Crystal	Theory	Adatom–V bond length (shortest) at the lowest-barrier diffusion transition state [angstrom]	Δz from the clean surface's topmost atom, at the saddle point of the hop with the lowest activation energy [angstrom]	Bader charge at the transition state for the most favourable hop [e]	Absolute Hirshfeld spin moment of the adatom at the saddle point of the easiest hop [μB]
Ag adatom on V(110)	PBEsol	2.58	2.15	-0.39	0.00